Relaxed structures from a DFT study of La on Hf's site next to Y on Hf's site in HfZrO4 (Pc)

They can include metastable forms and reference structures, such as a clean host or a free molecule. Learned potentials proposed many of the starting structures, and made any amorphous part.

A periodic cell (Hf22LaO96YZr24), relaxed in HSE06:
144
Lattice="-5.2703 -10.0914 5.0721 -5.2277 5.0457 -10.1443 5.2845 -5.0457 -10.1443" pbc="T T T"
Zr -0.008 -1.124 -17.959
O -1.463 -4.966 -16.565
O -1.21 -0.133 -16.376
O -0.767 -1.463 -15.99
Hf -2.447 -6.249 -15.221
La 0.068 -3.68 -15.185
Y -2.771 -1.288 -14.983
O -3.858 -5.242 -13.952
O -1.293 -4.981 -13.874
O -1.215 0.241 -13.869
O -3.968 -0.023 -13.812
O -4.377 -2.729 -13.565
O -4.524 -7.927 -13.435
O -1.896 -7.272 -13.408
O -1.72 -2.341 -13.356
O 0.837 -2.787 -13.146
Zr -2.743 -8.911 -12.68
Zr -5.398 -6.266 -12.674
Zr -0.128 -6.238 -12.664
Zr -2.77 -3.928 -12.659
Zr 2.509 -3.852 -12.634
Zr -0.157 -1.131 -12.608
Zr -2.756 1.233 -12.64
O -3.973 -10.23 -11.465
O -1.344 -9.884 -11.423
O -4.023 -5.252 -11.396
O 1.246 -5.244 -11.374
O 3.88 -4.862 -11.374
O -1.372 -4.85 -11.37
O -4.007 -0.204 -11.367
O -1.398 0.196 -11.351
O -5.994 -7.367 -10.907
O -0.693 -7.227 -10.853
O -3.321 -2.869 -10.874
O -5.947 -2.218 -10.905
O -3.314 -7.895 -10.844
O -0.675 -2.145 -10.769
O -3.324 2.194 -10.841
O 1.978 -2.901 -10.736
Hf -2.384 -11.233 -10.161
Hf 0.208 -8.918 -10.168
Hf -5.007 -8.938 -10.079
Hf -2.42 -6.221 -10.119
Hf 2.818 -6.229 -10.128
Hf -5.051 -3.872 -10.127
Hf 0.192 -3.871 -10.149
Hf -2.447 -1.182 -10.115
Hf -5.061 1.156 -10.143
O -3.802 -10.279 -8.88
O -1.18 -9.876 -8.88
O -3.803 -5.223 -8.871
O 1.432 -5.239 -8.856
O -6.422 -4.88 -8.89
O -1.179 -4.849 -8.857
O 4.051 -4.801 -8.854
O -3.814 -0.168 -8.88
O -6.433 0.155 -8.909
O -1.183 0.191 -8.854
O -1.885 -12.273 -8.372
O 0.715 -7.909 -8.37
O -7.151 -2.203 -8.377
O -4.517 -7.91 -8.327
O -7.162 -7.186 -8.316
O -1.917 -7.208 -8.313
O 3.392 -7.23 -8.34
O -4.535 -2.872 -8.334
O 0.713 -2.877 -8.3
O -1.921 -2.161 -8.299
O -4.555 2.141 -8.306
Zr 2.458 -8.943 -7.678
Zr -0.155 -11.288 -7.638
Zr -2.753 -8.909 -7.593
Zr -5.378 -6.213 -7.606
Zr -0.148 -6.223 -7.601
Zr -8.012 -3.867 -7.623
Zr -2.769 -3.855 -7.58
Zr 2.377 -3.819 -7.617
Zr -5.385 -1.175 -7.586
Zr -0.161 -1.151 -7.591
Zr -2.75 1.175 -7.602
O 1.191 -10.369 -6.354
O -9.267 -5.231 -6.358
O -6.629 -4.858 -6.35
O -3.943 -0.243 -6.371
O -4.007 -10.266 -6.31
O -1.397 -9.909 -6.334
O -4.025 -5.231 -6.33
O 1.144 -5.15 -6.337
O -1.425 -4.865 -6.318
O -1.366 0.226 -6.316
O 1.947 -8.091 -5.891
O -3.264 2.308 -5.904
O -0.727 -12.282 -5.81
O -3.326 -7.908 -5.786
O -5.949 -7.243 -5.812
O -0.674 -7.234 -5.792
O -8.587 -2.892 -5.8
O -3.327 -2.873 -5.752
O 1.928 -2.887 -5.784
O -5.966 -2.195 -5.786
O -0.726 -2.15 -5.794
Hf 0.182 -13.938 -5.113
Hf -2.449 -11.266 -5.055
Hf 0.188 -8.972 -5.114
Hf -7.658 -6.221 -5.101
Hf -2.444 -6.226 -5.069
Hf -5.071 -3.868 -5.068
Hf -2.477 -1.134 -5.058
Hf -5.066 -8.914 -5.048
Hf 0.121 -3.818 -5.045
O -9.069 -5.226 -3.868
O -3.831 -10.28 -3.792
O -1.195 -9.904 -3.794
O -3.84 -5.248 -3.814
O -6.456 -4.873 -3.819
O -1.257 -4.846 -3.805
O -1.199 0.194 -3.798
O -3.822 -0.182 -3.744
O -4.532 -7.924 -3.257
O -7.158 -7.224 -3.302
O -1.897 -7.238 -3.267
O 0.717 -2.764 -3.282
O -1.947 -12.248 -3.234
O -4.563 -2.887 -3.246
O -1.928 -2.172 -3.246
Zr -2.77 -8.926 -2.521
Zr -5.397 -6.228 -2.546
Zr -0.185 -6.201 -2.524
Zr -2.793 -3.861 -2.549
Zr -0.165 -1.152 -2.524
O -4.029 -10.291 -1.258
O -4.013 -5.233 -1.282
O -1.397 -4.854 -1.27
O -1.402 -9.954 -1.249
O -3.332 -7.923 -0.727
O -5.92 -7.194 -0.711
O -3.337 -2.864 -0.715
O -0.701 -2.163 -0.675
Hf -2.464 -11.279 0.013
Hf -5.079 -8.911 0.006
Hf -2.447 -6.237 -0.013
O -3.823 -10.248 1.245
O -3.859 -5.259 1.226
O -4.557 -7.927 1.818

A periodic cell (Hf22LaO96YZr24, charge -2), relaxed in HSE06:
144
Lattice="-5.2703 -10.0914 5.0721 -5.2277 5.0457 -10.1443 5.2845 -5.0457 -10.1443" pbc="T T T"
Zr -0.135 -1.149 -17.791
O -1.436 -4.943 -16.596
O -1.383 0.336 -16.489
O -0.747 -1.942 -16.049
Y -2.493 -6.3 -15.16
La 0.107 -3.808 -15.17
Hf -2.431 -1.115 -15.241
O -3.905 -5.162 -13.882
O -3.801 -0.158 -13.942
O -1.193 0.197 -13.947
O -1.267 -4.967 -13.749
O -4.493 -7.877 -13.467
O -1.822 -2.232 -13.491
O -4.491 -2.814 -13.411
O -1.828 -7.329 -13.236
O 0.809 -2.833 -13.097
Zr -2.768 -8.942 -12.66
Zr -5.373 -6.204 -12.676
Zr -2.751 -3.883 -12.658
Zr -2.756 1.193 -12.671
Zr -0.124 -6.264 -12.604
Zr 2.519 -3.871 -12.623
Zr -0.147 -1.159 -12.638
O -4.021 -10.249 -11.417
O -1.359 -9.895 -11.404
O -3.992 -5.232 -11.372
O 3.898 -4.88 -11.4
O -4.008 -0.187 -11.413
O -1.39 0.183 -11.396
O 1.256 -5.235 -11.345
O -1.376 -4.842 -11.31
O -3.31 -2.848 -10.856
O -5.932 -2.186 -10.877
O -3.309 2.163 -10.85
O -3.318 -7.911 -10.828
O -5.913 -7.19 -10.831
O -0.667 -7.214 -10.758
O -0.692 -2.161 -10.813
O 1.994 -2.91 -10.713
Hf -2.402 -11.25 -10.144
Hf -5.068 -8.912 -10.144
Hf 0.215 -8.929 -10.134
Hf -2.429 -6.223 -10.11
Hf 2.815 -6.228 -10.136
Hf -5.044 -3.861 -10.129
Hf 0.194 -3.867 -10.122
Hf -2.441 -1.17 -10.119
Hf -5.063 1.171 -10.142
O -3.823 -10.29 -8.881
O -1.181 -9.893 -8.866
O -3.804 -5.231 -8.856
O 1.43 -5.238 -8.85
O -6.419 -4.88 -8.892
O 4.046 -4.843 -8.89
O -3.823 -0.165 -8.903
O -6.444 0.168 -8.922
O -1.184 0.182 -8.875
O -1.183 -4.855 -8.831
O -1.899 -12.275 -8.35
O 3.331 -7.23 -8.365
O -7.152 -2.217 -8.386
O -4.551 -7.937 -8.31
O 0.705 -7.918 -8.337
O -7.173 -7.214 -8.333
O -1.932 -7.21 -8.284
O -4.515 -2.876 -8.34
O 0.69 -2.87 -8.292
O -1.92 -2.16 -8.307
O -4.552 2.177 -8.327
Zr -0.149 -11.28 -7.604
Zr -2.776 -8.921 -7.598
Zr 2.473 -8.93 -7.603
Zr -5.392 -6.23 -7.609
Zr -0.138 -6.23 -7.602
Zr -8.026 -3.885 -7.627
Zr -2.76 -3.858 -7.58
Zr 2.473 -3.837 -7.622
Zr -5.407 -1.187 -7.593
Zr -0.141 -1.165 -7.592
Zr -2.764 1.178 -7.608
O 1.129 -10.206 -6.364
O -9.276 -5.324 -6.354
O -6.645 -4.895 -6.352
O -3.896 -0.31 -6.394
O -4.027 -10.28 -6.316
O -1.435 -9.914 -6.328
O -4.015 -5.251 -6.329
O 1.233 -5.218 -6.326
O -1.38 -4.858 -6.32
O -1.349 0.219 -6.329
O -8.644 -2.999 -5.89
O -3.213 2.271 -5.894
O -0.707 -12.284 -5.796
O -3.331 -7.914 -5.773
O 1.942 -7.895 -5.786
O -5.958 -7.252 -5.807
O -0.701 -7.221 -5.786
O 1.915 -2.841 -5.781
O -5.894 -2.257 -5.848
O -0.696 -2.166 -5.781
O -3.275 -2.922 -5.732
Hf 0.194 -13.995 -5.107
Hf -2.441 -11.264 -5.051
Hf -5.071 -8.916 -5.061
Hf 0.179 -8.899 -5.058
Hf -7.691 -6.231 -5.082
Hf -2.437 -6.22 -5.073
Hf -5.059 -3.882 -5.067
Hf 0.181 -3.855 -5.07
Hf -2.447 -1.162 -5.067
O -3.837 -10.281 -3.8
O -1.227 -9.887 -3.808
O -3.817 -5.26 -3.798
O -9.089 -5.229 -3.834
O -6.45 -4.888 -3.818
O -1.196 -4.865 -3.814
O -1.18 0.177 -3.808
O -3.755 -0.25 -3.696
O -4.549 -7.926 -3.259
O -7.152 -7.233 -3.29
O -1.918 -7.22 -3.266
O -4.543 -2.9 -3.251
O 0.709 -2.876 -3.257
O -1.899 -2.205 -3.256
O -1.916 -12.227 -3.216
Zr -2.777 -8.91 -2.537
Zr -5.401 -6.23 -2.536
Zr -0.148 -6.213 -2.537
Zr -2.782 -3.87 -2.545
Zr -0.16 -1.195 -2.546
O -4.013 -10.276 -1.269
O -1.391 -9.887 -1.268
O -4.019 -5.235 -1.265
O -1.404 -4.86 -1.278
O -3.329 -7.913 -0.734
O -5.914 -7.192 -0.704
O -3.354 -2.86 -0.732
O -0.728 -2.193 -0.715
Hf -2.44 -11.261 -0.011
Hf -5.077 -8.911 -0.005
Hf -2.443 -6.225 -0.01
O -3.833 -10.279 1.244
O -3.838 -5.245 1.257
O -4.567 -7.918 1.79

A periodic cell (Hf22LaO96YZr24), relaxed in DD-r2SCAN (20.5% exact exchange):
144
Lattice="-5.2573 -10.0683 5.0593 -5.2122 5.0342 -10.1186 5.2723 -5.0342 -10.1186" pbc="T T T"
Zr -0.008 -1.122 -17.915
O -1.455 -4.96 -16.525
O -1.206 -0.115 -16.34
O -0.756 -1.44 -15.936
Hf -2.44 -6.233 -15.181
La 0.058 -3.66 -15.154
Y -2.764 -1.278 -14.949
O -3.854 -5.237 -13.917
O -1.296 -4.961 -13.843
O -3.965 -0.025 -13.778
O -1.219 0.251 -13.839
O -4.371 -2.73 -13.52
O -4.518 -7.919 -13.39
O -1.898 -7.24 -13.359
O -1.721 -2.322 -13.311
O 0.82 -2.796 -13.091
Zr -2.733 -8.891 -12.648
Zr -5.382 -6.249 -12.641
Zr -0.125 -6.217 -12.633
Zr -2.762 -3.918 -12.626
Zr 2.504 -3.845 -12.601
Zr -0.154 -1.123 -12.574
Zr -2.75 1.231 -12.606
O -3.955 -10.21 -11.435
O -1.332 -9.855 -11.392
O -4.005 -5.243 -11.364
O 1.253 -5.235 -11.342
O -1.36 -4.833 -11.341
O 3.878 -4.846 -11.343
O -3.988 -0.205 -11.337
O -1.385 0.201 -11.322
O -5.975 -7.345 -10.866
O -5.929 -2.208 -10.863
O -3.302 -7.881 -10.8
O -0.686 -7.204 -10.808
O -3.309 -2.865 -10.831
O -3.311 2.185 -10.793
O 1.979 -2.897 -10.693
O -0.668 -2.132 -10.723
Hf -2.378 -11.202 -10.134
Hf -4.996 -8.92 -10.052
Hf 0.207 -8.898 -10.14
Hf -2.413 -6.203 -10.094
Hf 2.809 -6.209 -10.1
Hf -5.039 -3.865 -10.099
Hf 0.194 -3.86 -10.122
Hf -2.44 -1.175 -10.088
Hf -5.048 1.152 -10.114
O -3.803 -10.267 -8.858
O -1.186 -9.844 -8.859
O -6.412 -4.862 -8.868
O -3.812 -0.174 -8.858
O -6.425 0.163 -8.889
O -3.8 -5.218 -8.85
O 1.423 -5.231 -8.834
O -1.184 -4.828 -8.837
O 4.033 -4.781 -8.833
O -1.186 0.197 -8.833
O -1.892 -12.232 -8.337
O -4.514 -7.905 -8.294
O 0.704 -7.902 -8.332
O -7.152 -7.156 -8.281
O -1.922 -7.178 -8.279
O 3.372 -7.2 -8.301
O -4.532 -2.877 -8.3
O 0.705 -2.879 -8.267
O -7.14 -2.188 -8.346
O -1.925 -2.144 -8.265
O -4.556 2.123 -8.262
Zr 2.451 -8.925 -7.658
Zr -0.155 -11.26 -7.618
Zr -2.745 -8.889 -7.572
Zr -5.362 -6.198 -7.584
Zr -0.148 -6.206 -7.582
Zr -7.989 -3.86 -7.603
Zr -2.76 -3.846 -7.56
Zr 2.378 -3.815 -7.592
Zr -5.371 -1.172 -7.565
Zr -0.159 -1.148 -7.572
Zr -2.741 1.172 -7.581
O -3.926 -0.246 -6.354
O 1.193 -10.349 -6.337
O -3.989 -10.245 -6.291
O -1.386 -9.882 -6.316
O -9.233 -5.223 -6.34
O -4.006 -5.222 -6.312
O 1.144 -5.138 -6.321
O -6.603 -4.842 -6.332
O -1.414 -4.849 -6.3
O -1.355 0.231 -6.299
O 1.958 -8.085 -5.857
O -3.247 2.298 -5.873
O -0.721 -12.248 -5.779
O -3.313 -7.893 -5.756
O -5.929 -7.221 -5.782
O -0.665 -7.212 -5.762
O -8.56 -2.89 -5.771
O 1.926 -2.884 -5.752
O -5.947 -2.187 -5.755
O -0.721 -2.138 -5.764
O -3.314 -2.869 -5.721
Hf 0.182 -13.907 -5.098
Hf 0.188 -8.954 -5.099
Hf -7.638 -6.202 -5.087
Hf -2.438 -6.208 -5.054
Hf -5.057 -3.86 -5.053
Hf -2.443 -11.238 -5.04
Hf -5.053 -8.895 -5.033
Hf 0.119 -3.809 -5.03
Hf -2.473 -1.128 -5.043
O -9.052 -5.218 -3.862
O -3.828 -10.261 -3.783
O -1.198 -9.872 -3.785
O -3.837 -5.243 -3.805
O -6.447 -4.853 -3.811
O -1.262 -4.826 -3.796
O -1.205 0.202 -3.791
O -3.82 -0.187 -3.736
O -7.15 -7.195 -3.28
O 0.704 -2.767 -3.257
O -1.951 -12.208 -3.212
O -4.53 -7.916 -3.235
O -1.902 -7.209 -3.247
O -4.561 -2.89 -3.224
O -1.932 -2.153 -3.221
Zr -2.763 -8.905 -2.513
Zr -5.383 -6.211 -2.537
Zr -0.186 -6.185 -2.515
Zr -2.787 -3.851 -2.54
Zr -0.165 -1.144 -2.516
O -4.011 -10.271 -1.252
O -3.995 -5.223 -1.277
O -1.387 -4.836 -1.264
O -1.392 -9.926 -1.243
O -3.321 -7.908 -0.71
O -5.901 -7.17 -0.691
O -3.324 -2.861 -0.694
O -0.694 -2.148 -0.649
Hf -2.459 -11.25 0.014
Hf -5.068 -8.892 0.007
Hf -2.444 -6.219 -0.012
O -3.824 -10.232 1.241
O -3.86 -5.254 1.222
O -4.557 -7.921 1.828

A periodic cell (Hf22LaO96YZr24, charge -2), relaxed in DD-r2SCAN (20.5% exact exchange):
144
Lattice="-5.2573 -10.0683 5.0593 -5.2122 5.0342 -10.1186 5.2723 -5.0342 -10.1186" pbc="T T T"
Zr -0.132 -1.143 -17.75
O -1.427 -4.932 -16.561
O -1.369 0.342 -16.455
O -0.732 -1.921 -15.995
Hf -2.424 -1.109 -15.207
Y -2.486 -6.287 -15.126
La 0.106 -3.798 -15.138
O -3.901 -5.156 -13.853
O -3.797 -0.166 -13.913
O -1.198 0.204 -13.92
O -1.268 -4.952 -13.721
O -1.822 -2.218 -13.452
O -4.486 -7.871 -13.428
O -4.486 -2.818 -13.37
O -1.833 -7.299 -13.187
O 0.795 -2.844 -13.042
Zr -2.758 -8.925 -12.633
Zr -5.356 -6.191 -12.646
Zr -0.119 -6.248 -12.576
Zr -2.743 -3.875 -12.63
Zr 2.517 -3.866 -12.595
Zr -0.144 -1.155 -12.61
Zr -2.747 1.188 -12.643
O -3.998 -10.231 -11.392
O -1.345 -9.869 -11.379
O 3.898 -4.868 -11.376
O -3.987 -0.192 -11.387
O -1.377 0.186 -11.371
O -3.973 -5.225 -11.347
O 1.263 -5.227 -11.32
O -1.363 -4.828 -11.287
O -3.304 -7.9 -10.788
O -5.892 -7.17 -10.79
O -3.297 -2.846 -10.819
O -5.912 -2.177 -10.841
O -0.686 -2.15 -10.773
O -3.295 2.152 -10.81
O -0.658 -7.193 -10.718
O 1.997 -2.91 -10.671
Hf -2.396 -11.221 -10.123
Hf -5.054 -8.896 -10.122
Hf 0.215 -8.911 -10.113
Hf -2.421 -6.208 -10.09
Hf 2.808 -6.213 -10.114
Hf -5.031 -3.856 -10.108
Hf 0.194 -3.859 -10.102
Hf -2.435 -1.165 -10.097
Hf -5.05 1.166 -10.12
O -3.823 -10.279 -8.865
O -1.186 -9.863 -8.85
O -6.409 -4.863 -8.876
O 4.028 -4.825 -8.876
O -3.823 -0.174 -8.887
O -6.437 0.176 -8.907
O -1.189 0.189 -8.86
O -3.801 -5.228 -8.842
O 1.419 -5.234 -8.836
O -1.187 -4.837 -8.818
O -7.14 -2.203 -8.359
O -1.905 -12.237 -8.322
O -4.548 -7.934 -8.28
O 0.695 -7.912 -8.309
O -7.162 -7.186 -8.304
O -1.935 -7.183 -8.255
O 3.314 -7.202 -8.334
O -4.511 -2.883 -8.312
O 0.679 -2.875 -8.264
O -1.924 -2.144 -8.278
O -4.55 2.158 -8.293
Zr -0.148 -11.253 -7.59
Zr -2.767 -8.903 -7.583
Zr 2.466 -8.912 -7.591
Zr -5.376 -6.216 -7.595
Zr -0.137 -6.215 -7.589
Zr -8.003 -3.881 -7.613
Zr -2.752 -3.851 -7.566
Zr 2.466 -3.83 -7.611
Zr -5.392 -1.185 -7.581
Zr -0.14 -1.161 -7.577
Zr -2.756 1.173 -7.593
O 1.131 -10.186 -6.352
O -3.877 -0.316 -6.383
O -4.007 -10.263 -6.303
O -1.422 -9.888 -6.315
O -9.242 -5.32 -6.343
O -3.996 -5.244 -6.318
O 1.238 -5.209 -6.316
O -6.618 -4.882 -6.339
O -1.368 -4.845 -6.309
O -1.337 0.221 -6.317
O -8.615 -3.004 -5.867
O -3.194 2.259 -5.87
O -0.7 -12.254 -5.772
O 1.944 -7.881 -5.762
O -5.938 -7.232 -5.782
O -0.694 -7.201 -5.763
O 1.914 -2.84 -5.757
O -5.871 -2.249 -5.825
O -0.689 -2.157 -5.756
O -3.318 -7.902 -5.748
O -3.261 -2.922 -5.706
Hf 0.193 -13.967 -5.099
Hf -5.058 -8.9 -5.052
Hf -7.67 -6.216 -5.074
Hf -2.43 -6.205 -5.065
Hf -5.046 -3.877 -5.059
Hf 0.18 -3.849 -5.062
Hf -2.441 -1.16 -5.058
Hf -2.433 -11.237 -5.042
Hf 0.178 -8.882 -5.049
O -3.834 -10.266 -3.798
O -1.23 -9.858 -3.805
O -3.815 -5.258 -3.797
O -9.074 -5.227 -3.832
O -6.442 -4.868 -3.815
O -1.201 -4.848 -3.813
O -1.185 0.183 -3.805
O -3.751 -0.259 -3.693
O -7.142 -7.205 -3.275
O -1.921 -7.194 -3.251
O -1.92 -12.187 -3.199
O -4.546 -7.921 -3.243
O -4.54 -2.906 -3.235
O 0.698 -2.883 -3.241
O -1.901 -2.191 -3.24
Zr -2.769 -8.892 -2.535
Zr -5.386 -6.215 -2.533
Zr -0.148 -6.198 -2.536
Zr -2.774 -3.865 -2.545
Zr -0.158 -1.192 -2.545
O -3.996 -10.258 -1.27
O -1.38 -9.861 -1.268
O -4 -5.228 -1.267
O -1.392 -4.845 -1.279
O -3.318 -7.901 -0.722
O -5.893 -7.169 -0.69
O -3.341 -2.86 -0.721
O -0.722 -2.184 -0.701
Hf -2.436 -11.234 -0.015
Hf -5.066 -8.893 -0.01
Hf -2.438 -6.21 -0.015
O -3.833 -10.265 1.233
O -3.838 -5.243 1.246
O -4.565 -7.913 1.794

A periodic cell (Hf22LaO96YZr24), relaxed in r2SCAN:
144
Lattice="-5.2808 -10.1022 5.078 -5.2348 5.0511 -10.1561 5.2962 -5.0511 -10.1561" pbc="T T T"
Zr -0.008 -1.124 -17.982
O -1.464 -4.976 -16.584
O -1.211 -0.107 -16.399
O -0.754 -1.46 -15.991
Hf -2.45 -6.254 -15.24
La 0.066 -3.676 -15.212
Y -2.773 -1.282 -15.006
O -3.867 -5.258 -13.97
O -1.296 -4.974 -13.895
O -1.22 0.257 -13.89
O -3.977 -0.026 -13.827
O -4.396 -2.743 -13.571
O -4.541 -7.949 -13.439
O -1.912 -7.261 -13.407
O -1.736 -2.325 -13.352
O 0.82 -2.808 -13.139
Zr -2.743 -8.923 -12.699
Zr -5.404 -6.271 -12.691
Zr -0.125 -6.239 -12.68
Zr -2.776 -3.933 -12.674
Zr 2.517 -3.857 -12.65
Zr -2.76 1.236 -12.654
Zr -0.155 -1.124 -12.623
O -3.971 -10.245 -11.474
O -1.339 -9.887 -11.431
O -4.026 -5.261 -11.404
O 1.256 -5.253 -11.382
O 3.893 -4.861 -11.383
O -1.369 -4.849 -11.38
O -4.008 -0.207 -11.375
O -1.394 0.202 -11.36
O -6.002 -7.374 -10.905
O -3.324 -2.873 -10.867
O -5.955 -2.218 -10.901
O -3.316 -7.904 -10.837
O -0.688 -7.23 -10.846
O -0.67 -2.142 -10.759
O -3.325 2.194 -10.83
O 1.987 -2.904 -10.731
Hf -2.387 -11.239 -10.174
Hf 0.21 -8.928 -10.18
Hf 0.196 -3.873 -10.162
Hf -5.069 1.156 -10.154
Hf -5.014 -8.95 -10.093
Hf -2.422 -6.224 -10.133
Hf 2.824 -6.23 -10.14
Hf -5.06 -3.878 -10.139
Hf -2.45 -1.18 -10.128
O -3.815 -10.303 -8.889
O -1.187 -9.874 -8.893
O 1.433 -5.253 -8.866
O -3.811 -5.238 -8.883
O -6.436 -4.876 -8.901
O -1.184 -4.841 -8.868
O 4.054 -4.793 -8.867
O -3.823 -0.177 -8.891
O -6.447 0.165 -8.921
O -1.187 0.202 -8.867
O -1.904 -12.27 -8.368
O 0.703 -7.932 -8.364
O -7.175 -2.194 -8.378
O -4.537 -7.933 -8.324
O -7.189 -7.177 -8.312
O -1.934 -7.2 -8.311
O 3.384 -7.221 -8.334
O -4.556 -2.889 -8.33
O 0.705 -2.891 -8.299
O -1.937 -2.148 -8.295
O -4.579 2.127 -8.292
Zr 2.464 -8.953 -7.69
Zr -0.155 -11.298 -7.65
Zr -2.756 -8.919 -7.603
Zr -5.384 -6.218 -7.615
Zr -0.147 -6.228 -7.613
Zr -8.023 -3.873 -7.633
Zr -2.771 -3.86 -7.591
Zr 2.389 -3.826 -7.623
Zr -5.393 -1.175 -7.596
Zr -0.158 -1.151 -7.603
Zr -2.751 1.176 -7.613
O 1.197 -10.387 -6.357
O -9.277 -5.242 -6.36
O -6.634 -4.857 -6.352
O -3.943 -0.251 -6.374
O -4.009 -10.281 -6.311
O -1.395 -9.915 -6.337
O -4.027 -5.241 -6.333
O 1.146 -5.156 -6.341
O -1.423 -4.865 -6.32
O -1.362 0.233 -6.32
O 1.963 -8.11 -5.881
O -3.259 2.307 -5.892
O -0.724 -12.292 -5.798
O -3.328 -7.917 -5.775
O -5.955 -7.248 -5.802
O -0.67 -7.24 -5.782
O -8.598 -2.898 -5.789
O 1.935 -2.892 -5.771
O -5.973 -2.196 -5.773
O -0.724 -2.148 -5.784
O -3.328 -2.877 -5.739
Hf 0.184 -13.954 -5.119
Hf -2.452 -11.275 -5.061
Hf 0.189 -8.985 -5.122
Hf -5.073 -8.924 -5.055
Hf -7.67 -6.223 -5.108
Hf -2.448 -6.229 -5.076
Hf -5.078 -3.873 -5.075
Hf 0.12 -3.822 -5.051
Hf -2.481 -1.132 -5.065
O -9.087 -5.239 -3.876
O -3.84 -10.299 -3.796
O -1.199 -9.902 -3.798
O -3.849 -5.263 -3.819
O -6.471 -4.867 -3.825
O -1.263 -4.84 -3.81
O -3.833 -0.19 -3.751
O -1.206 0.206 -3.806
O -7.185 -7.216 -3.292
O -1.915 -7.231 -3.259
O 0.703 -2.778 -3.271
O -1.962 -12.246 -3.224
O -4.554 -7.945 -3.248
O -4.585 -2.902 -3.236
O -1.946 -2.157 -3.234
Zr -2.798 -3.864 -2.552
Zr -2.774 -8.935 -2.524
Zr -5.405 -6.232 -2.549
Zr -0.186 -6.206 -2.527
Zr -0.165 -1.147 -2.528
O -4.032 -10.307 -1.254
O -4.015 -5.241 -1.279
O -1.396 -4.851 -1.266
O -1.401 -9.96 -1.245
O -3.336 -7.931 -0.711
O -5.927 -7.197 -0.691
O -3.34 -2.868 -0.695
O -0.697 -2.159 -0.651
Hf -2.47 -11.287 0.012
Hf -5.089 -8.921 0.004
Hf -2.453 -6.24 -0.014
O -3.837 -10.268 1.246
O -3.872 -5.275 1.226
O -4.581 -7.95 1.834
